InRh2Ta2 in I4/mmm by r²SCAN+SOC (remark: doubtful: it includes the strain energy of another functional's geometry) -> formation energy -0.48 eV/atom
Cu3Hg2Ag in P-3m1 by DFT-r2SCAN -> formation energy 0.15 eV/atom
φ-AgIn2 in I4/mcm by PET-MAD-S 1.6 (machine-learned potential) -> formation energy -0.04 eV/atom
Nb2La5O12 in C2/m by r²SCAN+D3(BJ) -> formation energy -3.54 eV/atom